{"compound": "WTeO5", "space_group": "P21", "method": "DFT (r2SCAN)", "computed least direct gap [eV]": 2.76}
{"compound": "MgPtAs", "space_group": "F-43m", "method": "DFT (r2SCAN)", "volume [Å³/atom]": 18.5}
{"compound": "MgTl2SiSe4", "space_group": "Cm", "method": "the Wannier-Mott model (on r²SCAN's masses and permittivity)", "remark": "by the Wannier-Mott model", "computed binding energy of the exciton that the optical gap counts [eV]": 0.11}
{"compound": "Sb2SiO5", "space_group": "C2/c", "method": "r²SCAN, of the electrons alone, at long wavelengths", "refractive index": 1.854, "birefringence": 0.260}
{"compound": "AuCuI2", "space_group": "I-42d", "method": "r²SCAN+rVV10", "mean electron effective mass [m_e]": 0.12}
{"compound": "AsOBr", "space_group": "P21", "method": "r²SCAN+D4", "formation energy [eV/atom]": -0.93}
{"compound": "Rh2CaGe2", "space_group": "I4/mmm", "method": "isotropic Eliashberg theory in PBEsol", "superconducting temperature by isotropic Eliashberg theory [K]": 0.0}
{"compound": "SnPbS2", "space_group": "Pmn21", "method": "vdW-DF-cx", "density [g/cm³]": 6.46, "energy above competing phases [meV/atom]": 27, "experimental value": "SnPbS2 (teallite, Pnma): density 6.501 g/cm³"}